Relaxed structures from a DFT study of Fe on Si's site at the 90° Shockley partial in Si (Fd-3m)

They can include metastable forms and reference structures, such as a clean host or a free molecule. Learned potentials proposed many of the starting structures, and made any amorphous part.

The defect in the dipole's cell (FeSi575, net moment 4 μB), relaxed in r2SCAN:
576
Lattice="18.8433 -18.9121 -0.0004 21.0148 18.9121 -0.0003 0 0 15.3992" pbc="T T T"
Si 16.431 -13.007 0.032
Si 23.077 -12.993 0.04
Si 18.652 -12.214 0.029
Si 25.251 -12.16 0.036
Si 11.927 -9.847 0.025
Si 7.475 -6.65 0.045
Si 9.707 -5.783 0.041
Si 32.936 6.665 0.038
Si 26.256 9.06 0
Si 28.494 9.864 0.029
Si 15.168 12.152 0.039
Si 21.752 12.21 0.029
Si 17.332 13 0.025
Si 23.966 12.999 0.039
Si 20.995 -16.153 0.087
Si 16.508 -15.374 0.062
Si 9.697 -3.367 0.062
Si 31.767 -2.858 0.133
Si 5.061 -2.746 0.098
Si 37.792 -0.409 0.088
Si 35.439 0.355 0.06
Si 35.294 2.736 0.051
Si 8.645 2.896 0.125
Si 30.702 3.392 0.066
Si 4.33 3.567 0.093
Si 30.703 5.808 0.053
Si 17.223 15.356 0.066
Si 23.864 15.359 0.076
Si 19.397 16.163 0.066
Si 4.724 -0.392 0.249
Si 2.462 0.402 0.17
Si 9.09 0.619 0.527
Si 31.123 -0.624 0.637
Si 11.362 0.627 1.422
Si 28.941 -0.664 1.573
Si 15.753 -0.397 1.695
Si 26.398 -3.621 1.836
Si 13.153 -3.471 1.822
Si 19.908 -3.543 1.835
Si 28.601 -2.952 1.831
Si 15.456 -2.742 1.821
Si 22.145 -2.737 1.832
Si 22.406 -0.385 1.787
Si 18.018 0.39 1.762
Si 24.656 0.414 1.755
Si 18.292 2.738 1.821
Si 24.965 2.758 1.849
Si 11.775 2.908 1.784
Si 20.528 3.545 1.837
Si 13.991 3.591 1.805
Si 14.053 5.93 1.845
Si 21.937 -9.855 1.917
Si 15.291 -9.84 1.921
Si 28.52 -9.8 1.871
Si 17.524 -9.057 1.913
Si 24.133 -9.052 1.912
Si 30.741 -6.798 1.877
Si 17.562 -6.693 1.875
Si 24.152 -6.711 1.877
Si 26.354 -5.951 1.86
Si 13.088 -5.852 1.875
Si 19.796 -5.902 1.871
Si 27.258 3.503 1.864
Si 20.635 5.904 1.87
Si 27.332 5.878 1.9
Si 16.261 6.693 1.868
Si 22.867 6.698 1.882
Si 9.684 6.796 1.862
Si 16.284 9.036 1.907
Si 22.9 9.062 1.915
Si 11.905 9.8 1.874
Si 18.477 9.85 1.911
Si 25.13 9.85 1.928
Si 18.437 12.206 1.944
Si 17.662 -16.151 1.99
Si 19.866 -15.359 1.998
Si 13.08 -13.02 1.964
Si 19.77 -13.003 1.959
Si 15.307 -12.213 1.954
Si 21.97 -12.208 1.957
Si 10.813 -9.02 1.952
Si 10.829 -6.615 1.954
Si 32.914 -5.983 1.962
Si 6.318 -5.882 1.974
Si 32.856 -3.646 2.031
Si 6.243 -3.51 2.008
Si 34.979 -2.758 2.009
Si 8.465 -2.646 2.022
Si 38.915 0.394 2.019
Si 31.93 2.668 2.024
Si 5.433 2.77 2.026
Si 34.156 3.516 1.99
Si 7.563 3.66 2.036
Si 7.505 5.991 1.967
Si 29.589 6.644 1.965
Si 29.606 9.046 1.96
Si 25.106 12.221 1.958
Si 20.632 13.005 1.954
Si 20.519 15.364 1.988
Si 22.717 16.154 2.001
Si 1.345 -0.404 2.057
Si 34.542 -0.419 2.119
Si 5.801 0.424 2.192
Si 8.082 -0.31 2.384
Si 32.272 0.329 2.402
Si 12.38 -0.303 3.419
Si 28.008 0.313 3.533
Si 14.678 0.403 3.597
Si 12.029 -2.644 3.739
Si 19.087 -0.402 3.702
Si 25.73 -0.401 3.653
Si 21.34 0.408 3.718
Si 15 2.747 3.723
Si 17.226 3.529 3.75
Si 10.771 3.756 3.734
Si 18.635 -9.844 3.843
Si 25.222 -9.83 3.841
Si 20.85 -9.052 3.838
Si 27.42 -9.056 3.8
Si 14.169 -9.047 3.843
Si 14.201 -6.665 3.805
Si 20.884 -6.693 3.803
Si 27.424 -6.737 3.788
Si 29.644 -6.062 3.791
Si 16.457 -5.902 3.795
Si 23.098 -5.892 3.798
Si 29.645 -3.759 3.768
Si 16.559 -3.539 3.753
Si 23.199 -3.535 3.767
Si 18.822 -2.753 3.758
Si 25.417 -2.748 3.754
Si 28.389 2.661 3.772
Si 21.609 2.759 3.765
Si 23.867 3.553 3.777
Si 17.329 5.884 3.786
Si 23.97 5.915 3.809
Si 10.778 6.061 3.775
Si 12.998 6.733 3.776
Si 19.542 6.692 3.798
Si 26.221 6.688 3.825
Si 13.003 9.052 3.799
Si 19.574 9.051 3.829
Si 15.2 9.827 3.833
Si 21.787 9.849 3.842
Si 20.992 -16.153 3.928
Si 16.542 -15.35 3.916
Si 16.448 -12.99 3.883
Si 23.075 -12.995 3.888
Si 18.664 -12.204 3.88
Si 25.25 -12.163 3.885
Si 11.929 -9.846 3.874
Si 7.474 -6.646 3.897
Si 9.707 -5.782 3.891
Si 9.696 -3.366 3.912
Si 5.062 -2.744 3.94
Si 35.343 2.762 3.922
Si 30.719 3.387 3.923
Si 4.328 3.565 3.938
Si 30.711 5.804 3.898
Si 32.944 6.666 3.888
Si 26.254 9.067 3.854
Si 28.492 9.869 3.882
Si 15.171 12.162 3.876
Si 21.754 12.21 3.871
Si 17.342 12.998 3.876
Si 23.967 13.001 3.885
Si 17.242 15.352 3.92
Si 23.866 15.361 3.918
Si 19.415 16.162 3.925
Si 31.77 -2.882 3.968
Si 37.915 -0.395 3.989
Si 2.451 0.4 3.987
Si 35.652 0.402 4.01
Si 8.643 2.897 3.974
Si 4.716 -0.39 4.077
Si 31.32 -0.608 4.409
Si 9.087 0.619 4.377
Si 11.358 0.627 5.271
Si 29.071 -0.619 5.358
Si 15.755 -0.397 5.551
Si 22.423 -0.387 5.639
Si 18.022 0.39 5.625
Si 24.683 0.406 5.603
Si 11.773 2.909 5.634
Si 28.52 -9.802 5.722
Si 30.741 -6.795 5.722
Si 17.563 -6.69 5.727
Si 24.167 -6.696 5.727
Si 13.089 -5.851 5.726
Si 19.797 -5.9 5.724
Si 26.373 -5.928 5.709
Si 26.436 -3.59 5.682
Si 13.154 -3.471 5.673
Si 19.907 -3.541 5.69
Si 28.65 -2.905 5.67
Si 15.458 -2.741 5.673
Si 22.142 -2.736 5.69
Si 18.29 2.739 5.676
Si 24.976 2.753 5.694
Si 20.526 3.545 5.693
Si 27.275 3.49 5.703
Si 13.99 3.592 5.656
Si 14.052 5.931 5.698
Si 20.633 5.905 5.722
Si 27.338 5.87 5.743
Si 16.262 6.69 5.713
Si 22.864 6.701 5.737
Si 9.682 6.794 5.713
Si 16.288 9.031 5.747
Si 11.905 9.802 5.722
Si 17.692 -16.137 5.845
Si 13.089 -13.01 5.816
Si 19.784 -12.991 5.81
Si 15.317 -12.206 5.805
Si 21.981 -12.198 5.808
Si 15.295 -9.835 5.772
Si 21.947 -9.844 5.768
Si 17.527 -9.053 5.764
Si 10.815 -9.018 5.801
Si 24.143 -9.039 5.762
Si 10.829 -6.614 5.804
Si 32.921 -5.991 5.807
Si 6.314 -5.875 5.823
Si 34.178 3.53 5.843
Si 7.503 5.989 5.817
Si 29.595 6.64 5.81
Si 29.609 9.045 5.806
Si 22.898 9.065 5.767
Si 18.482 9.844 5.758
Si 25.127 9.854 5.781
Si 18.449 12.198 5.789
Si 25.103 12.225 5.809
Si 20.644 12.999 5.802
Si 20.543 15.354 5.836
Si 19.888 -15.346 5.85
Si 32.864 -3.659 5.866
Si 6.239 -3.505 5.857
Si 34.992 -2.763 5.853
Si 8.462 -2.644 5.871
Si 1.416 -0.398 5.918
Si 39.034 0.417 5.887
Si 31.959 2.66 5.878
Si 5.427 2.769 5.876
Si 7.559 3.658 5.885
Si 22.736 16.153 5.851
Si 34.623 -0.414 5.979
Si 5.783 0.421 6.037
Si 8.071 -0.308 6.23
Si 32.35 0.322 6.246
Si 12.375 -0.304 7.268
Si 28.088 0.321 7.363
Si 14.671 0.403 7.446
Si 25.791 -0.393 7.495
Si 27.424 -9.05 7.649
Si 27.432 -6.729 7.637
Si 29.651 -6.053 7.637
Si 16.46 -5.899 7.648
Si 23.11 -5.883 7.649
Si 29.662 -3.748 7.613
Si 16.562 -3.536 7.606
Si 23.219 -3.526 7.616
Si 18.828 -2.75 7.614
Si 25.442 -2.735 7.602
Si 12.027 -2.644 7.588
Si 19.11 -0.401 7.56
Si 21.377 0.404 7.581
Si 14.998 2.746 7.573
Si 28.409 2.669 7.619
Si 21.619 2.758 7.616
Si 17.221 3.534 7.601
Si 23.88 3.545 7.626
Si 10.769 3.757 7.584
Si 17.326 5.89 7.638
Si 10.777 6.062 7.626
Si 12.996 6.739 7.628
Si 19.54 6.694 7.649
Si 16.46 -12.979 7.734
Si 23.079 -12.991 7.741
Si 18.675 -12.196 7.731
Si 25.253 -12.158 7.737
Si 11.932 -9.839 7.724
Si 18.643 -9.836 7.694
Si 25.227 -9.824 7.692
Si 14.173 -9.042 7.693
Si 20.858 -9.045 7.689
Si 14.203 -6.661 7.656
Si 20.894 -6.686 7.653
Si 7.471 -6.642 7.742
Si 9.705 -5.78 7.74
Si 30.722 5.811 7.744
Si 23.974 5.91 7.658
Si 26.226 6.679 7.672
Si 32.953 6.675 7.738
Si 13.002 9.06 7.651
Si 19.574 9.051 7.681
Si 26.255 9.062 7.702
Si 15.207 9.811 7.675
Si 21.786 9.85 7.695
Si 28.49 9.874 7.725
Si 15.189 12.138 7.709
Si 21.754 12.21 7.727
Si 17.356 12.986 7.718
Si 23.968 13.002 7.74
Si 20.998 -16.149 7.787
Si 16.562 -15.338 7.768
Si 9.694 -3.364 7.761
Si 31.8 -2.908 7.811
Si 5.063 -2.743 7.797
Si 37.999 -0.393 7.817
Si 35.776 0.423 7.814
Si 35.37 2.771 7.769
Si 8.64 2.898 7.824
Si 30.738 3.394 7.768
Si 4.332 3.569 7.793
Si 17.268 15.337 7.751
Si 23.867 15.362 7.777
Si 19.437 16.157 7.764
Si 4.727 -0.388 7.946
Si 2.468 0.405 7.867
Si 31.374 -0.634 8.238
Si 9.079 0.619 8.226
Si 11.354 0.626 9.12
Si 29.144 -0.596 9.218
Si 15.75 -0.396 9.395
Si 26.459 -3.575 9.532
Si 13.152 -3.47 9.522
Si 19.923 -3.536 9.542
Si 28.674 -2.875 9.513
Si 15.454 -2.74 9.522
Si 22.166 -2.73 9.543
Si 22.485 -0.385 9.501
Si 18.015 0.393 9.465
Si 24.78 0.397 9.48
Si 18.291 2.742 9.522
Si 24.994 2.751 9.545
Si 11.771 2.907 9.483
Si 20.527 3.548 9.54
Si 13.988 3.591 9.505
Si 14.052 5.929 9.545
Si 15.301 -9.828 9.622
Si 21.951 -9.84 9.619
Si 28.522 -9.794 9.573
Si 10.815 -9.014 9.649
Si 17.533 -9.047 9.615
Si 24.148 -9.032 9.612
Si 30.744 -6.774 9.577
Si 17.571 -6.685 9.577
Si 24.179 -6.687 9.578
Si 32.947 -6.032 9.64
Si 19.807 -5.895 9.575
Si 26.386 -5.914 9.559
Si 13.088 -5.849 9.575
Si 27.288 3.483 9.556
Si 20.633 5.907 9.572
Si 27.343 5.867 9.593
Si 16.259 6.695 9.567
Si 22.866 6.7 9.584
Si 29.591 6.658 9.646
Si 9.684 6.801 9.564
Si 16.284 9.038 9.604
Si 22.899 9.063 9.616
Si 29.606 9.056 9.648
Si 11.904 9.817 9.576
Si 18.481 9.842 9.61
Si 25.13 9.851 9.63
Si 18.447 12.193 9.643
Si 17.686 -16.141 9.705
Si 19.884 -15.348 9.706
Si 13.102 -12.999 9.665
Si 19.783 -12.991 9.664
Si 15.326 -12.197 9.654
Si 21.982 -12.195 9.66
Si 10.828 -6.611 9.653
Si 6.316 -5.879 9.675
Si 32.921 -3.715 9.675
Si 6.24 -3.508 9.711
Si 35.028 -2.776 9.677
Si 8.463 -2.645 9.723
Si 34.775 -0.409 9.744
Si 31.985 2.692 9.721
Si 5.431 2.772 9.73
Si 34.2 3.543 9.692
Si 7.562 3.662 9.738
Si 7.505 5.994 9.669
Si 25.105 12.222 9.66
Si 20.64 13 9.657
Si 20.534 15.356 9.695
Si 22.728 16.154 9.709
Si 1.401 -0.398 9.79
Si 39.007 0.41 9.772
Si 5.793 0.424 9.899
Si 32.561 0.374 9.933
Si 8.076 -0.309 10.086
Si 12.374 -0.303 11.117
Si 28.298 0.296 11.325
Si 14.671 0.404 11.294
Si 12.026 -2.644 11.438
Si 19.099 -0.4 11.393
Si 25.915 -0.398 11.387
Si 21.359 0.407 11.404
Si 14.998 2.747 11.421
Si 17.222 3.534 11.449
Si 10.77 3.756 11.434
Si 18.641 -9.839 11.545
Si 25.236 -9.811 11.542
Si 14.172 -9.04 11.542
Si 20.858 -9.044 11.539
Si 27.435 -9.029 11.5
Si 14.203 -6.661 11.504
Si 20.9 -6.684 11.504
Si 27.452 -6.7 11.489
Si 29.669 -5.993 11.494
Si 16.459 -5.898 11.495
Si 23.119 -5.877 11.5
Si 29.684 -3.665 11.478
Si 16.56 -3.536 11.452
Si 23.241 -3.52 11.47
Si 18.824 -2.75 11.456
Si 25.476 -2.727 11.462
Si 28.433 2.672 11.471
Si 21.619 2.759 11.46
Si 23.881 3.547 11.47
Si 17.326 5.89 11.488
Si 23.975 5.911 11.504
Si 10.777 6.06 11.475
Si 12.997 6.735 11.475
Si 19.54 6.695 11.5
Si 26.228 6.679 11.52
Si 13.002 9.055 11.496
Si 19.572 9.053 11.534
Si 15.201 9.822 11.537
Si 21.786 9.849 11.545
Si 20.999 -16.149 11.64
Si 16.54 -15.352 11.624
Si 16.449 -12.99 11.587
Si 23.083 -12.986 11.591
Si 18.666 -12.201 11.583
Si 25.257 -12.149 11.587
Si 11.933 -9.834 11.572
Si 7.473 -6.647 11.595
Si 9.705 -5.782 11.591
Si 9.695 -3.366 11.612
Si 31.884 -2.96 11.61
Si 5.061 -2.745 11.649
Si 35.34 2.751 11.637
Si 30.727 3.441 11.598
Si 4.334 3.572 11.644
Si 30.717 5.84 11.571
Si 32.95 6.682 11.582
Si 26.256 9.06 11.551
Si 28.493 9.867 11.579
Si 15.173 12.153 11.585
Si 21.753 12.209 11.579
Si 17.347 12.98 11.572
Si 23.967 13 11.59
Si 17.246 15.326 11.609
Si 23.865 15.36 11.629
Si 19.415 16.155 11.626
Si 37.934 -0.4 11.705
Si 2.463 0.404 11.727
Si 35.674 0.387 11.731
Si 8.643 2.897 11.675
Si 4.724 -0.39 11.8
Si 32.051 -0.668 11.964
Si 9.085 0.619 12.078
Si 11.357 0.627 12.971
Si 15.752 -0.396 13.243
Si 29.36 -0.492 13.322
Si 22.441 -0.387 13.318
Si 18.017 0.392 13.31
Si 24.712 0.401 13.273
Si 11.774 2.908 13.333
Si 28.518 -9.803 13.42
Si 30.731 -6.795 13.42
Si 17.563 -6.693 13.425
Si 24.195 -6.67 13.428
Si 13.088 -5.851 13.425
Si 19.797 -5.901 13.42
Si 26.409 -5.882 13.413
Si 13.153 -3.471 13.371
Si 19.912 -3.542 13.384
Si 26.515 -3.529 13.393
Si 28.75 -2.796 13.415
Si 15.455 -2.741 13.37
Si 22.15 -2.735 13.38
Si 18.291 2.741 13.37
Si 24.987 2.749 13.387
Si 20.527 3.547 13.386
Si 27.287 3.482 13.402
Si 13.99 3.592 13.354
Si 14.052 5.93 13.395
Si 20.634 5.906 13.42
Si 27.343 5.864 13.44
Si 16.26 6.694 13.418
Si 22.866 6.7 13.432
Si 9.682 6.794 13.411
Si 11.899 9.801 13.418
Si 13.067 -13.026 13.511
Si 19.782 -12.992 13.513
Si 15.299 -12.218 13.503
Si 21.982 -12.192 13.509
Si 15.288 -9.843 13.471
Si 21.956 -9.835 13.468
Si 17.522 -9.058 13.463
Si 10.814 -9.019 13.501
Si 24.156 -9.02 13.462
Si 10.829 -6.615 13.504
Si 32.911 -6.013 13.522
Si 6.316 -5.881 13.525
Si 34.976 -2.789 13.526
Si 34.315 -0.505 13.47
Si 31.871 2.664 13.538
Si 34.115 3.505 13.532
Si 7.503 5.99 13.517
Si 29.598 6.639 13.505
Si 16.283 9.037 13.457
Si 29.609 9.042 13.504
Si 22.899 9.063 13.466
Si 18.478 9.847 13.463
Si 25.13 9.85 13.479
Si 18.44 12.202 13.5
Si 25.105 12.221 13.51
Si 20.636 12.999 13.508
Si 20.525 15.354 13.545
Si 17.679 -16.146 13.553
Si 19.879 -15.349 13.555
Si 32.854 -3.688 13.6
Si 6.241 -3.509 13.561
Si 8.463 -2.645 13.573
Si 1.386 -0.403 13.644
Si 38.983 0.404 13.628
Si 5.431 2.769 13.579
Si 7.561 3.659 13.587
Si 22.722 16.151 13.559
Si 5.794 0.422 13.748
Si 8.078 -0.309 13.936
Fe 31.695 0.31 13.948
Si 12.378 -0.304 14.966
Si 27.986 0.33 15.11
Si 14.675 0.403 15.143
Si 19.097 -0.402 15.241
Si 25.716 -0.388 15.213
Si 21.356 0.406 15.25
Si 27.422 -9.052 15.348
Si 20.887 -6.695 15.349
Si 27.429 -6.732 15.339
Si 29.65 -6.067 15.344
Si 16.456 -5.902 15.344
Si 23.103 -5.889 15.345
Si 29.66 -3.764 15.338
Si 16.559 -3.539 15.301
Si 23.212 -3.533 15.308
Si 18.823 -2.752 15.304
Si 25.433 -2.737 15.298
Si 12.028 -2.645 15.288
Si 15 2.746 15.271
Si 28.375 2.67 15.348
Si 21.616 2.758 15.308
Si 17.224 3.533 15.299
Si 23.877 3.547 15.315
Si 10.771 3.757 15.284
Si 17.327 5.889 15.338
Si 10.777 6.061 15.324
Si 12.997 6.736 15.324
Si 19.541 6.694 15.349
Si 13 9.056 15.346
Si 18.631 -9.851 15.392
Si 25.225 -9.826 15.391
Si 20.849 -9.054 15.386
Si 14.167 -9.047 15.392
Si 14.2 -6.666 15.354
Si 23.975 5.91 15.352
Si 26.228 6.68 15.368
Si 19.572 9.053 15.383
Si 15.199 9.82 15.388
Si 21.786 9.849 15.394
